With MACE-MPA-0 (machine-learned potential), we obtain for Sc2AsSe (space group P4/mmm) a Hill-averaged shear modulus G_H of 56.41 GPa, a Hill Young's modulus E_H of 137.6 GPa, a C11 of 151.7 GPa, a C12 of 71.43 GPa, a C13 of 20.92 GPa and a C33 of 205.9 GPa. Calculations on AgHg2GaSe2S2 (space group Fmm2) with PBEsol yield a Hill-averaged shear modulus G_H of 16.84 GPa, a Hill Young's modulus E_H of 46.18 GPa, a highest phonon frequency at q = 0 for the cell used in the calculation of 311.1 cm-1, a ΔE_mix vs. I-42m AgHg2GaSe4 and I-42m AgHg2GaS4 of 5.499 meV/atom, a Voigt-Reuss-Hill Poisson ratio ν_VRH of 0.371 and a v_L (polycrystal) of 3.499 km s⁻¹. Calculations on Mg3RhAg2 (space group P4/mmm) with PET-OMAD-S (machine-learned potential) yield a Hill-averaged shear modulus G_H of 36.83 GPa, a Hill Young's modulus E_H of 95.60 GPa, a C11 of 118.5 GPa, a C12 of 61.71 GPa, a C13 of 66.94 GPa and a C33 of 88.46 GPa. With MACE-MPA-0 (machine-learned potential), we obtain for MgHg4O5 (space group I-4) (remark: doubtful: the cell is unstable against strain in DFT) a Hill-averaged shear modulus G_H of 14.44 GPa, a Hill Young's modulus E_H of 41.17 GPa, a C11 of 107.9 GPa, a C12 of 81.36 GPa, a C13 of 88.61 GPa and a C33 of 102.0 GPa. Calculations on YSc6GaN8 (space group Cmmm) with PBEsol yield a Hill-averaged shear modulus G_H of 137.3 GPa, a Hill Young's modulus E_H of 336.8 GPa, a Voigt-Reuss-Hill Poisson ratio ν_VRH of 0.226, a v_L (polycrystal) of 8.866 km s⁻¹ and a transverse wave speed c_T in a polycrystalline solid of 5.273 km s⁻¹. With LDA, we obtain for LiZnAs (space group F-43m) (lattice parameters set to LiZnP values) a Hill-averaged shear modulus G_H of 56.62 GPa, a Hill Young's modulus E_H of 143.6 GPa, a C11 of 160.9 GPa, a C12 of 74.25 GPa and a C44 of 67.72 GPa. Calculations on Rh2Ni3 (space group I4/mmm) with PET-OMat-S (machine-learned potential) yield a Hill-averaged shear modulus G_H of 92.67 GPa, a Hill Young's modulus E_H of 242.4 GPa, a C11 of 347.4 GPa, a C12 of 127.5 GPa, a C13 of 177.8 GPa and a C33 of 243.9 GPa. With WC, we obtain for NaAlS2 (space group P-3m1) a Hill-averaged shear modulus G_H of 39.43 GPa, a Hill Young's modulus E_H of 97.51 GPa, a C11 of 139.7 GPa, a C12 of 42.02 GPa and a C13 of 20.71 GPa.